Simulation summary

Formula; Space group; Theory; Remark; Calculated bandgap energy [eV]; measured
Ag4La2Ca3; P-3m1, no. 164; DFT-r2SCAN; -; 0.00; -
Pt12Co3Mn; P4/mmm, no. 123; DFT-r2SCAN; -; 0.00; -
Mn2Gd2O5S2; I4/mmm, no. 139; DFT-HSE06; -; 0.29; -
PtAlTaO6; P42nm; DFT-HSE06; -; 2.75; -
CrAg5Cl8; Cmmm, no. 65; DFT-HSE06; -; 2.57; -
MgNi4O5(O2)2; P2/c; DFT-HSE06; -; 1.56; -
VMnCa2O6; P21/m, no. 11; DFT-HSE06; -; 1.94; -
EuKBr3; Cmcm, no. 63; DFT-HSE06; -; 3.22; -
InSb-IV; Cmcm, no. 63; DFT-HSE06; -; 0.00; InSb (zincblende, F-43m): band gap = 0.18 eV (298 K)
CrCd2Rb3Cl9; C2/m, no. 12; DFT-HSE06; -; 2.09; -
CsAgTc2O8; C2/m; DFT-HSE06; -; 3.35; -
Cr2SrCs3Br9; P-3m1, no. 164; DFT-HSE06; -; 1.55; -
PtFr3O4; I4/mmm, no. 139; DFT-r2SCAN; -; 0.85; -
NpScO4; Cmmm, no. 65; DFT-HSE06; -; 3.19; -
TlKF4; P31, no. 144; DFT-HSE06; -; 4.36; -
Ni4ZrSi2; P42/mnm, no. 136; DFT-r2SCAN; -; 0.00; -
AuCsF6; R-3, no. 148; DFT-HSE06; -; 4.59; -
RuLiF4; P21/c, no. 14; DFT-r2SCAN; -; 0.99; -
RhRaLiF6; P312, no. 149; DFT-HSE06; -; 4.58; -
TlAgB2F8; R-3, no. 148; DFT-HSE06; -; 5.83; -
Fe2Hf2Si2C; C2/m, no. 12; DFT-HSE06; -; 0.00; -
Cs4OF2; Pbam; DFT-HSE06; -; 3.25; -
CdCrF6; R-3; DFT-HSE06; -; 3.14; -
SrAg2MnS4; I-42m; DFT-r2SCAN; -; 0.00; -
PuPmK2Te4; P2/m, no. 10; r2SCAN+rVV10; 4f levels left out; 0.75; -
PdCaLiF6; P42nm, no. 102; DFT-r2SCAN; -; 0.91; -
Ag2C2O5; P1, no. 1; DFT-HSE06; -; 3.60; -
CuYF6; R-3, no. 148; DFT-r2SCAN; -; 2.29; -
TiMn7Ca5Sr3O24; Cm, no. 8; DFT-HSE06; -; 2.04; -
SnAuAsTe3; P21/m, no. 11; r2SCAN+rVV10; -; 0.39; -
OsNa3Br8; C222, no. 21; DFT-HSE06; -; 0.34; -
PaPr2Cs2Se6; C2/m, no. 12; DFT-HSE06; 4f levels left out; 2.01; -